First-principles data

We ran r²SCAN+rVV10 on orthorhombic CdIn₂Sn₂Se₂S₆ (space group Imm2, No. 44) and found that its elastic shear modulus is 24 GPa and its E-modulus is 64 GPa.
We ran r2SCAN on tetragonal SrCaLa₂Sb₂Te₂ (space group I4/mmm, No. 139) and found that its elastic shear modulus is 29 GPa and its E-modulus is 71 GPa.
When triclinic V₁₃S₁₆ (space group P1̄, No. 2) is calculated with r2SCAN, the K_0 is 87 GPa.
When TlZn8Co15S32 (space group C2/m) (no spin) is calculated with r2SCAN, the volume per atom is 16.1 Å^3/atom.
When cubic PtAg₃ (space group Pm3̄m, No. 221) is calculated with r2SCAN, the elastic shear modulus is 36 GPa and the E-modulus is 99 GPa.
We ran r2SCAN on tetragonal Pd₈Te (space group I4/mmm, No. 139) and found that its ΔH_f is -0.13 eV/atom.
We ran r2SCAN on NiRh2Bi6 (space group Pnnm) and found that its net spin moment is 0.00 μ_B/atom.
When monoclinic TiSi₂O₆ (space group C2/c, No. 15) is calculated with r2SCAN, the elastic shear modulus is 71 GPa and the E-modulus is 177 GPa.
When orthorhombic Cs₂Mg₂(NH₂)Cl₅ (space group Amm2, No. 38) is calculated with r²SCAN+rVV10, the net spin moment is 0.00 μ_B/atom.
When monoclinic CsSc₁₃Ti₆Se₁₀S₂₂ (space group P2/m, No. 10) is calculated with PBEsol, the elastic shear modulus is 13 GPa and the E-modulus is 32 GPa.
When cubic HfZr₃O (space group Pm3̄m, No. 221) is calculated with r2SCAN, the density ρ is 8.34 g/cm³, the decomposition energy ΔE_d (compound minus competing phases) is 38 meV/atom, the cohesive energy E_c is 6.44 eV/atom and the electronic DOS g(E_F) is 0.68 per eV per atom.
We ran r2SCAN on the monoclinic PdRhO₄(1 0 1) surface (space group P2/m, No. 10) and found that its work function Φ is 6.99 eV.
We ran r2SCAN on a neutral O vacancy in LiBa2IrO6 (space group Fm-3m) (O-rich) and found that its energy of formation is 1.04 eV.
When orthorhombic Co₂PtN (space group Cmcm, No. 63) is calculated with r2SCAN, the net spin moment is 0.00 μ_B/atom.
We ran r²SCAN+rVV10 on Ca3CdSe3S (space group Pm-3m) and found that its density ρ is 4.28 g/cm³ and its cohesive energy E_c is 4.32 eV/atom.
We ran revTPSS on AlB2-type MgB2 (space group P6/mmm) and found that its net spin moment is 0.00 μ_B/atom.
We ran r2SCAN on tetragonal calcium thioaluminate (space group I422, No. 97) and found that its ΔH_f is -1.60 eV/atom.
We ran r²SCAN+rVV10 on orthorhombic Rb₂ZnBe₂Te₄ (space group Ibam, No. 72) and found that its fraction of the positive contribution to thermal expansion canceled by modes with negative Grüneisen parameters at 300 K (r2SCAN) is 0.00 %.
We ran r2SCAN on tetragonal CsBa₄Nb₁₃O₂₂ (space group I4mm, No. 107) and found that its mean surface energy of the equilibrium morphology is 0.38 J m⁻², its Wulff area ratio A_{hkl}/A_total for the dominant form is 80 %, its equilibrium crystal shape (ECS) flatness is 7.78, its equilibrium crystal shape (ECS) elongation is 1, its sphericity of the equilibrium crystal shape is 0.49 and its formation energy ΔE_f for a 5 nm crystallite is -2.604 eV/atom.
We ran r2SCAN on monoclinic Rb₃Ni₂Se₄ (space group C2, No. 5) and found that its volume per atom is 30.9 Å^3/atom.
When SrBe3O4 (space group P-62c) is calculated with HSEsol, the calculated E_gap is 5.65 eV.
We ran r²SCAN+rVV10 on Zn3(SeH)2Se2 (space group Fdd2) and found that its net spin moment is 0.00 μ_B/atom.
We ran r2SCAN on the trigonal K₂LaTh₅O₁₁N(011̄1) surface (space group P3̄m1, No. 164) (remark: a learned potential puts a cut that couldn't be used 0.15 J/m² lower) and found that its ionization potential (semilocal DFT) is 4.10 eV and its electron affinity χ from a semilocal functional is 0.90 eV.
We ran r2SCAN on orthorhombic Ge₂MoN₄ (space group Imma, No. 74) and found that its elastic shear modulus is 130 GPa and its E-modulus is 330 GPa.
We ran r2SCAN on the GdFeO3-type NaPaO₃(0 0 1) surface and found that its surface energy per unit area is 1.08 J m⁻².
When Zn4GeTe5 (space group Imm2) is calculated with DD-RSH-CAM with spin-orbit coupling, the calculated E_gap is 1.68 eV.
When monoclinic Ca₂SnSe₃ (space group C2/c, No. 15) is calculated with r2SCAN, the ΔH_f is -1.66 eV/atom.
We ran r2SCAN on tetragonal Ta₉Nb₂Pb (space group P4/nmm, No. 129) (no spin) and found that its ΔH_f is 0.04 eV/atom.
We ran r2SCAN on interstitial H (Hᵢ) in hexagonal TiNb₂B₆ (space group P6/mmm, No. 191) and found that its single-atom hydrogen binding energy in the host is -2.22 eV, its volume change on inserting one H atom is 2.5 Å^3 and its M_tot(host cell + one H atom) − M_tot(host cell) is 0.00 Bohr magnetons.
When a neutral Cu-site vacancy (VCu) in rhombohedral LaCuO₃ (space group R3̄c, No. 167) (Cu-rich) is calculated with r2SCAN, the energy of formation is 4.02 eV.
We ran HSE06 on triclinic AgGa₇Ti₈O₂₈ (space group P1, No. 1) and found that its calculated E_gap with SO coupling is 2.34 eV, its density ρ is 4.18 g/cm³ and its decomposition energy ΔE_d (compound minus competing phases) is 123 meV/atom.
When hexagonal Y₃AlC₃ (space group P6₃/m, No. 176) is calculated with HSE06, the calculated minimum direct band gap is 1.14 eV and the calculated E_gap with SO coupling is 0.79 eV.